| Compound | Symmetry | System | Functional | Remark | net p-electron spin within the atom's projector augmented-wave sphere [electrons] |
|---|---|---|---|---|---|
| polar orthorhombic HfO2 | Pca2_1 | Mg-for-Hf substitution complexed with an O vacancy, charge +1, spin 1/2, on the O site with 3 Hf at a mean 2.10 Å, about C1 symmetry, nucleus: O with 4 Hf at 2.14 to 2.21 Å, 2.69 Å from the atom with the most spin | HSE | this charge is never the stable one; the electron may be partly the host's own | 0.022 |
| h-BN | P63/mmc | Mg on B's site next to a vacancy of N, at the measured lattice, charge +1, spin 1/2, about Cs symmetry, nucleus: N with 3 B at 1.44 to 1.45 Å, 2.45 Å from the atom with the most spin, mean of 2 alike | HSE | - | 0.021 |
| cubic O3Y2 | Ia-3 | Fe-for-Y substitution, charge -2, spin 3/2, on the Y site with 6 O at a mean 2.28 Å, about C1 symmetry, nucleus: O with 4 Y at 2.23 to 2.30 Å, 3.77 Å from the atom with the most spin | HSE | - | -0.006 |
| theta-Al2O3 | C2/m | Mg on Al's site next to N on O's site, charge +1, spin 1/2, on the O site with 3 Al at a mean 1.83 Å and the Al site with 6 O at a mean 1.93 Å, about C1 symmetry, nucleus: N with 1 O at 1.38 Å and 2 Al at 1.91 to 2.10 Å, part of the defect and with the most spin | HSE | - | 0.481 |
| MgO | Fm-3m | B on Mg's site next to Sc on Mg's site, charge -1, spin 1/2, about Cs symmetry, nucleus: O with 5 Mg at 1.96 to 2.06 Å, 2.73 Å from the atom with the most spin, mean of 2 alike | HSE | - | 0.021 |
| β-Ga2O3 | C2/m | C on O's site next to C on O's site, charge +1, spin 1/2, on the O site with 3 Ga at a mean 1.91 Å and the O site with 3 Ga at a mean 1.91 Å, about Ci symmetry, nucleus: O with 3 Ga at 1.81 to 1.95 Å, 3.36 Å from the atom with the most spin, mean of 2 alike | HSE | - | 0.012 |
| monoclinic O2Zr | - | C-for-O substitution complexed with a Si-for-Zr substitution, charge -1, spin 1/2, on the O site with 4 Zr at a mean 2.21 Å, about C1 symmetry, nucleus: O with 3 Zr at 2.07 to 2.13 Å, 2.58 Å from the atom with the most spin | HSE | this charge is never the stable one | 0.056 |
| HfZrO4 | Pc | La on Zr's site next to Sr on Hf's site, polar orthorhombic phase, Hf and Zr in alternate (001) planes, charge 0, spin 1/2, about C1 symmetry, nucleus: O with 1 Zr at 2.03 Å, 1 Hf at 2.07 Å, 1 O at 2.26 Å and 1 La at 2.59 Å, 2.26 Å from the atom with the most spin | HSE | the defect's images may have set the spin's place | 0.367 |